Calculated properties

a single gas-phase pair of neutral O and Co atoms (best candidate found for the electronic ground state) was studied in scalar-relativistic r2SCAN, where its HOMO energy at 0.4 Å equals -6.07 eV, its HOMO energy at 0.45 Å equals -5.15 eV, its HOMO energy at 0.5 Å equals -5.05 eV, its HOMO energy at 0.6 Å equals -4.97 eV, its HOMO energy at 0.7 Å equals -4.85 eV and its HOMO energy at 0.8 Å equals -4.72 eV.

H₂* cracking to 2 atomic H* on a RhAl(110) slab with an Al/Rh mixed termination was studied in harmonic transition-state theory on RPBE//rev-vdW-DF2 (remark: it probably has a faster way to split), where its base-10 logarithm of the per-site reverse rate constant in s⁻¹ at 300 °C and unit coverages equals 9.3 and its log10 γ at 300 °C, γ = reaction probability per gas-surface collision equals 0.0.

Mo(C6H6)2 adsorbed on a full inhibitor layer of acetylacetone (enol) (bound by Hacac → C5H7O2* + ½ H2; 3.4 per nm²), less one molecule per cell, on bare TiN(100) (1.78 nm² cell, gas at 10 Pa) was studied in transition-state theory on optB88-vdW//r2SCAN+rVV10 (remark: not checked against measurements; a structure isn't fully relaxed; its electronic state is in doubt; with estimated vibrations), where its log10 of the equilibrium site occupancy (fraction of sites) by the intact molecule at 250 °C, neglecting reactions equals -7.1.

One impact of a neutral 6.8 eV Xe atom on uncovered Pt(111) substrate (approach at 30° from perpendicular, extrapolated incoming path passing two first-layer Pt atoms at 0.97 and 1.60 Å, target temperature 0 K, depth increasing inward from the highest host atom) was studied in r2SCAN molecular dynamics (remark: one trajectory, not a mean), where its kinetic energy (KE) of the bombarding particle after 1.3 fs equals 6.87 eV, its kinetic energy (KE) of the bombarding particle after 24 fs equals 6.92 eV, its kinetic energy (KE) of the bombarding particle after 44.4 fs equals 6.86 eV, its kinetic energy (KE) of the bombarding particle after 65.1 fs equals 6.31 eV, its kinetic energy (KE) of the bombarding particle after 88.9 fs equals 2.38 eV and its kinetic energy (KE) of the bombarding particle after 94 fs equals 1.77 eV.

NH₃ on Ir(211) was studied in r2SCAN+rVV10//rev-vdW-DF2 (remark: the same calculation in rev-vdW-DF2 missed its lab check on binding energies), where its harmonic ΔG_ads at 200 °C, 10 Pa equals -0.48 eV, its harmonic ΔG_ads at 300 °C, 10 Pa equals -0.26 eV and its harmonic ΔG_ads at 400 °C, 10 Pa equals -0.04 eV.

gaseous Co(MeCp)(CO)2 (name: dicarbonyl(methylcyclopentadienyl)cobalt) was studied in ωB97M-V//ωB97X-D3(BJ) (remark: not checked against measurements; the double hybrid and the other functionals disagree; spin-contaminated), where its EA_adiab equals 0.50 eV and its first VDE of the corresponding monoanion equals 1.11 eV.

Within ωB97M-V/SMD//B3LYP-D4, the first transition state in the aqueous cleavage of the Si-H bond of Si(OH)3-H by F⁻ (3 further explicit waters, etchant at 1 mol/L, associative path; at this point: Si-F forms) is found to have a Wiberg bond order (WBO) of the silicon–hydrogen bond to the leaving group of 0.82, an IAO partial charge of the central Si of 1.66 e, a charge of the departing H atom in the intrinsic atomic orbital basis of -0.25 e and a Si-F WBO (bond being formed) of 0.20.

rutile-phase TiO₂ ((110) film strained 25% of the way to the lattice of MoO2, space group Imma) was studied in HSE06 on r2SCAN+rVV10 geometries (remark: not checked against measurements), where its calculated energy band gap equals 3.44 eV.

An O atom (neighbours Ga at 2.02 Å (which has 6 O), In at 2.17 Å (6 O), In at 2.19 Å (6 O), In at 2.22 Å (6 O)) in amorphous 3:1:2 indium-gallium-zinc oxide (no defects, quench #3, broadening = 1 eV, energy calibrated to expt. ZnO peak) was studied in r2SCAN with a full core hole (remark: not checked against measurements; a learned potential made the glass), where its oxygen K-edge photoabsorption cross section at peak 1 of 2 equals 0.80 Mb and its O K-edge XANES peak height (absolute cross section, 2nd of 2 peaks) equals 1.19 Mb.

gaseous BrF⁺ (doublet, cation of: bromine monofluoride) was studied in ωB97X-D3(BJ), where its d(Br–F) equals 1.670 angstrom.

Within DFT-r2SCAN, Sc_Zr at the (0001) I2 stacking fault in zirconium (space group P6₃/mmc) is found to have a d_min(Sc–X) at the site nearest the fault plane, X = any neighboring atom of 3.201 angstrom, a distance between Sc and its closest neighboring atom, far from the fault of 3.188 angstrom and a relaxation volume at a bulk-like site far from the fault plane of 0.2 Å³.

Within B3LYP-D4/C-PCM, the first transition state along the H₂SO₄-mediated Si–N hydrolysis pathway of an aqueous Si(OH)₃-NH₂ cluster representing Si3N4 (3 further explicit waters, etchant at 1 mol/L, its parts already together, associative path; at this point: Si-O forms) is found to have an interatomic distance r(Si-N) for the bond to the departing group of 1.860 angstrom, a magnitude of the unstable-mode frequency of 146 cm^-1, a forming Si–O bond distance of 2.302 angstrom and a ∠(incoming group···central atom–leaving group) of 178 °.

Interstitial silicon in zinc-blende Si₀.₅Ge₀.₅ (an ordered alloy, charge -1, spin 1/2, about C1 symmetry, nucleus: Si with 4 Ge at 2.38 to 2.40 Å, 5.17 Å from the atom with the most spin, the higher in isotropic coupling's size of 2 such) was studied in DD-PBE0 on HSE06 geometries (remark: the state is in doubt; probably depends on the cell's size), where its N↑ − N↓ in the atom's Voronoi cell equals 0.011 electrons.

a tetragonal P4mm KNbO₃(001) slab between two TiC(001) contacts held at the same potential (17 cation planes thick, ending in NbO2, rock-salt TiC strained to fit the film, abrupt single-domain model, at the interface that the polarization points toward) was studied in r2SCAN+rVV10 (remark: not checked against measurements; the electrode is strained by up to 8.1%), where its film–electrode spacing, measured from the outermost cations to the first electrode plane equals 2.25 angstrom, its corrugation of the electrode plane nearest the film equals 0.20 angstrom, its electrode Bader charge (half nearest the interface) equals 0.24 e/nm², its mean O Bader charge (outermost O sites of the film) equals -1.25 e and its maximum protrusion of film oxygen beyond the film's outermost cations equals 0.04 angstrom.

Within r2SCAN with half a core hole, an O atom (of a hydroxyl; neighbours In at 2.13 Å (which has 5 O), In at 2.19 Å (6 O); H at 0.979 Å; 0.98 Å from the defect) at interstitial H (charge +1; as a hydroxyl; nearest metals Zn at 2.3 Å, In at 2.5 Å, In at 2.6 Å, Ga at 2.8 Å and Zn at 3.0 Å) in amorphous InGaZnO4 (remark: such values missed their lab check; a learned potential made the glass) is found to have an O K-edge onset energy relative to that of the same atom in the defect-free cell of 1.92 eV and a defect-induced shift of the same atom's O K-edge absorption centroid of 1.40 eV.

Within PBE0-D3(BJ)//ωB97X-D3(BJ), the oxidative addition step from Ru(dmbd)(CO)₂ and CH₄ to RuH(dmbd)(CH₃)(CO)₂ (gas phase) (dmbd: 2,3-dimethylbutadiene) (remark: the same calculation in ωB97M-V missed its lab check on activation energies) is found to have a ΔHTS (298 K, singlet, step 2 of 2, vs. separated reactants) of 56.5 kJ/mol.

Within r2SCAN+rVV10, the reaction Mo(CO)6 → Mo(CO)6* (between the inhibitors) at a full inhibitor layer of butylamine (bound by BuNH2 → C4H10N* + ½ H2; 5.9 per nm²), less one molecule per cell, on bare (110) face of molybdenum (slab cell with a surface area of 1.54 nm²) (remark: not checked against measurements) is found to have an energy of the adsorbed products relative to the separated reactants of -3.58 eV.

Within a collision-limit estimate on r2SCAN-D4//PBE0-D3(BJ), the gas-phase reaction [Al(OiPr)3]2 → 2 Al(OiPr)3 (remark: not checked against measurements) is found to have a log10 of the upper limit to the high-pressure-limit rate constant (s⁻¹) at 200 °C of -11.1, a log10 of the upper limit to the high-pressure-limit rate constant (s⁻¹) at 300 °C of -5.6 and a log10 of the upper limit to the high-pressure-limit rate constant (s⁻¹) at 400 °C of -1.8.

Within LAK on r2SCAN geometries, antimony-doped silicon (Fd-3m) with a substitutional dopant concentration of 3.9×10²⁰ cm⁻³ (0.781 at.%) (neutral dopants on a regular lattice, r2SCAN cell of the dopant-free crystal, SOC off) (remark: the same calculation in HSE06 missed its lab check) is found to have an EF relative to the VB edge of 1.277 eV, an optical m* for n-type carriers of 0.342 m_e and a bare plasma energy of 1.25 eV.

the reaction in which H₂PO₄⁻ cleaves the B–O bond of the borosilicate glass model fragment B(OH)₂-OSi(OH)₃ in an aqueous medium (associative pathway, 3 additional explicit waters, etchant concentration 1 mol/L) was studied in r2SCAN-D4/SMD//B3LYP-D4 (remark: this method missed its lab check; in ωB97M-V/SMD it lies below a neighboring minimum, so is no barrier from that side), where its ΔG of TS2 vs. separated reactants (H transfer, 25 °C) equals 21.5 kJ/mol and its ΔG‡ for B-O bond cleavage via TS3 measured from the separated reactants at 25 °C equals 26.9 kJ/mol.

the gas-phase dissociative ionization e⁻ + AlMe(nPr) → Al(nPr)⁺ + CH3 + 2 e⁻ was studied in PBE0-D3(BJ)//ωB97X-D3(BJ) (remark: not checked against measurements), where its thermochemical threshold at 0 K equals 9.18 eV.

Within r2SCAN+rVV10, the reaction F* + BuSH → SBu* + HF (BuSH = butanethiol) on F-terminated amorphous SiO₂ (4.1 F nm⁻²) (slab cell with a surface area of 1.45 nm²) (remark: one patch of a glass that a learned potential made; the slab has a lower form) is found to have a dTS(H–F) of the bond formed in the reaction of 1.21 angstrom, a dTS(S–Si) of the bond formed in the reaction of 2.25 angstrom, a dTS(F–Si) of the bond cleaved in the reaction of 1.92 angstrom, a dTS(H–S) of the bond cleaved in the reaction of 1.57 angstrom, a minimum possible magnitude of the transition state's imaginary frequency of 771 cm^-1 and a ZPE correction to the transition-state energy, relative to the separated reactants of -0.05 eV.

The etch step (*N)2(*NH)Si(OH) + HF(g) → (*N)(*NH)SiF(OH) + *NH (HF breaking the Si-N back bond (to *N), with a neighbouring group of the surface as the proton's relay) on (0001) face of beta-Si₃N₄ carrying 6.0 OH and 6.0 NH groups per square nanometer (1.50 nm² slab model) was studied in HSE06-D3(BJ)//r2SCAN+rVV10 (remark: r2SCAN+rVV10 missed its lab check on barriers; the surface is metastable, as it has a lower form), where its energy barrier from the adsorbed reactants to the transition state equals 1.53 eV, its ΔETS vs. isolated reactants equals 1.01 eV, its activation barrier in the backward direction from an intermediate equals 0.91 eV and its largest energy rise from any state to a later one on the reaction profile (overall barrier) equals 1.53 eV.

The reaction O-InMe2* + H2O → O-InMe(OH)* + CH4 (co-reactant's ligand exchange; following O-H* + InMe3 → O-InMe2* + CH4; the grafted In is bonded to one O and one OH of the surface) on hydroxylated bixbyite In₂O₃(111) (3.4 bridging OH nm⁻²) (lateral cell area of 1.78 nm²) was studied in RPBE//r2SCAN+rVV10 (remark: r2SCAN+rVV10 missed its lab check on barriers; a higher saddle may lie on the way; the barrier may be largely the molecule's release from another site), where its activation barrier from the adsorbed state equals 1.31 eV, its energy of the transition state above the separated reactants equals 0.83 eV and its reverse activation barrier measured from the adsorbed final state equals 1.69 eV.

Within ωB97M-V/SMD//B3LYP-D4 with no outer waters, the [Ru(C₃H₃NS)(H₂O)₅]³⁺ complex in water (octahedral, doublet, ligand bound by 1 ring N; ligand, in any protonation state: thiazole) is found to have a HOMO energy of -10.226 eV, a LUMO energy (may be a diffuse state) of -2.012 eV, a continuum solvation free energy ΔG_solv of -1814.2 kJ/mol and a dipole moment about the center of mass of 15.50 D.

Within RPBE on r2SCAN geometries, Pt solute in titanium trialuminide (space group I4/mmm) (element-rich limits at μi = μi(pure element) or where a vacancy formation energy reaches zero, other compounds neglected) (remark: the same calculation in r2SCAN missed its lab check; this route is in doubt) is found to have a Q (V_Al mechanism, equilibrium, Ti-rich, from the most stable site) of 2.81 eV and an Al-rich equilibrium activation enthalpy of diffusion via V_Al, with its most stable site as the zero of energy of 3.95 eV.

A ruthenium dopant on a hafnium site in t-hafnia was studied in DFT-HSE06 (remark: this charge state isn't settled), where its nearest-neighbor Ru-O distance (charge state -4) equals 2.04 angstrom and its ruthenium displacement from the lattice site in the -4 charge state equals 1.30 angstrom.

A Ga atom (neighbours O at 1.85, 1.87, 1.93, 1.97 and 2.02 Å; nearest metal Ga at 2.99 Å) in amorphous In-Ga-Zn oxide (In:Ga:Zn = 2:1:1) (defect-free, quenched sample 2) was studied in LAK ΔSCF on r2SCAN geometries (remark: not checked against measurements; a learned potential made the glass), where its Ga 2p binding energy relative to the average for gallium in the defect-free film equals -0.13 eV.

Sc-substituted polar orthorhombic HfO₂ with Sc on 6.25% of cation sites and 1.56% of the O sites vacant to compensate it ((111)-oriented film, ε = -1% (biaxial), one Hf₃₀Sc₂O₆₃ special quasirandom structure, monodomain, x1 along the long cell axis, x3 along P referenced to fluorite) was studied in DFT-r2SCAN (remark: not checked against measurements), where its C11 equals 405 GPa, its C22 equals 412 GPa, its C33 equals 414 GPa, its C23 equals 139 GPa, its C13 equals 125 GPa and its C12 equals 162 GPa.

Within scalar-relativistic PBE0, a single gas-phase pair of neutral La and Hg atoms (lowest state found, impact parameter b = 0, vs. Ecm) (remark: not checked against measurements) is found to have a turning-point distance for a collision energy of 1 eV of 2.430 angstrom, a turning-point distance for a collision energy of 3 eV of 2.210 angstrom, a turning-point distance for a collision energy of 10 eV of 1.905 angstrom, a turning-point distance for a collision energy of 30 eV of 1.606 angstrom, a turning-point distance for a collision energy of 100 eV of 1.293 angstrom and a turning-point distance for a collision energy of 300 eV of 1.039 angstrom.

Within LAK on r2SCAN geometries, a Ga atom (neighbours O at 1.87, 1.90, 1.94 and 1.99 Å; H at 1.69 Å; nearest metal In at 3.10 Å; 1.69 Å from the defect) at interstitial H (charge -1; as H on metal; nearest metals Ga at 1.7 Å, In at 2.0 Å, In at 2.7 Å, Ga at 3.0 Å and In at 3.6 Å) in a-InGaO (In:Ga = 1:1) (remark: such values missed their lab check; a learned potential made the glass; usually not the lowest form at this charge) is found to have a NQCC C_Q for Ga-71 of 10.2 MHz and a η (EFG) of 0.40.

Within r2SCAN-D4//ωB97X-D3(BJ), cleavage of the CrF₃–F bond in gas-phase CrF₄ (remark: not checked against measurements) is found to have a bond strength (BDE, 0 K) of 4.36 eV.